Computed values

| Formula | Space group | Case | Theory | Remark | Result |
|---|---|---|---|---|---|
| hexagonal Hf6NiSb2 | P-62m | -0.5% isotropic strain within the (0001) plane | DFT (PBEsol) | - | near-Fermi-level density of states (DOS, window half-width ≈ 0.2 eV) 0.607 states/eV per atom; E_strain 0.744 meV/atom; average of the two in-plane principal stresses (tension taken as positive) -1.219 GPa |
| rhombohedral Mg | R-3m | - | DFT (PBE) | - | near-Fermi-level density of states (DOS, window half-width ≈ 0.2 eV) 0.399 states/eV per atom; E − E_hcp 5.21 meV/atom |
| hexagonal Ti6GaBSb | P-6 | P = 8 GPa | DFT (PBEsol) | - | near-Fermi-level density of states (DOS, window half-width ≈ 0.2 eV) 0.641 states/eV per atom |
| hexagonal AgCu2Co | P-6m2 | same cell size and shape as AgCu2Al | DFT (PBE) | - | near-Fermi-level density of states (DOS, window half-width ≈ 0.2 eV) 0.746 states/eV per atom; Fermi-surface average of v_F 3.890 10⁵ m/s; near-E_F spin polarization -54.55 %; highest spin magnetic moment among all atomic sites 1.746 μ_B |
| tetragonal PdCo2 | I4/mcm | - | DFT (PBEsol) | doubtful | near-Fermi-level density of states (DOS, window half-width ≈ 0.2 eV) 1.224 states/eV per atom |
| orthorhombic Ti4CN3 | Cmmm | -2% isotropic strain within the (001) plane | DFT (PBEsol) | - | near-Fermi-level density of states (DOS, window half-width ≈ 0.2 eV) 0.349 states/eV per atom; E_strain 15.41 meV/atom; average of the two in-plane principal stresses (tension taken as positive) -13.24 GPa |
| NbMoSe3Te | - | free-standing 2D crystal | DFT (r2SCAN) | - | near-Fermi-level density of states (DOS, window half-width ≈ 0.2 eV) 0.501 states/eV per atom |
| tetragonal Bi2TiAlO6 | P4/mmm | P = 1.5 GPa | DFT (PBE) | - | near-Fermi-level density of states (DOS, window half-width ≈ 0.2 eV) 0.292 states/eV per atom |